First-principles data

(100)-oriented AlScTiZr surface (No. 129), 8.3 Å thin film; r2SCAN+SOC; surface formation energy 1.62 J m-2
PtAuGa2, (110) film, about 9 Å thick (on the ordered crystal's own axes); PBEsol; length of lattice vector a 5.836 Å; unit-cell parameter b 7.268 Å; nearest-neighbor distance averaged over all atoms 2.492 Å; vertical distance between the top and bottom atoms 7.643 Å
AlNb6Pt (No. 200), neutral vacant niobium site (VNb), 32-atom cell, chemical potentials of the pure elements; r2SCAN; formation energy E_f 2.30 eV
BiGdPd (No. 216); r2SCAN-L; magnetic moment per atom 2.33 μ_B/atom
S2Si (No. 5), silicon-site germanium (GeSi) (site 1 of 2), 1 in every 16 substituted; HSE06; calculated largest spacing between adjacent energy levels near the Fermi level 3.381 eV; calculated energy gap between occupied and unoccupied states 3.381 eV
LaY2In6 (P6/mmm), neutral Y vacancy, 27-atom cell, from the pure elements; PBEsol; formation energy E_f 2.39 eV
AgW6 (No. 12); r2SCAN+rVV10 (remark: doubtful: it includes the strain energy of another functional's geometry); formation energy 0.37 eV atom⁻¹
beta′-Mg9Si5, magnesium-site bismuth (BiMg) (11-fold site), 1 in every 18 substituted; r2SCAN; near-Fermi-level density of states (DOS, window half-width ≈ 0.4 eV) 0.154 states/eV per atom
ZrNbN (P4/nmm), (100) surface, 8.2 Å film; optB86b-vdW; near-Fermi-level density of states (DOS, window half-width ≈ 0.2 eV) 0.741 states/eV per atom
Cu2MgRh (No. 123), neutral interstitial hydrogen (H_i), 32-atom cell, chemical potentials of the pure elements; r2SCAN; formation energy E_f -0.34 eV
(11-20)-oriented GaO2Pd surface (No. 166), 13.2 Å thin film; HSE06; calculated bandgap 0.00 eV
MnIr4 (I4/m), (001) surface, 7.6 Å film; HSEsol (remark: not the ground state); magnetic moment per atom 0.61 μ_B/atom
(110)-oriented H6PtSr2 surface (No. 64), 10.2 Å thin film; TASK; CBM depth below vacuum 0.93 eV
MoW3 (No. 12), molybdenum-site lead (PbMo), 1 in every 8 substituted; r2SCAN (remark: doubtful); energy of substitution 2.80 eV
(010)-oriented In3La2Te6Y surface (No. 12), 13.3 Å thin film; PBEsol; ionisation energy 3.52 eV
AlAs2Ga3Sb2 (No. 5); DD-RSH-CAM; calculated largest spacing between adjacent energy levels near the Fermi level 1.275 eV; calculated energy gap between occupied and unoccupied states 1.275 eV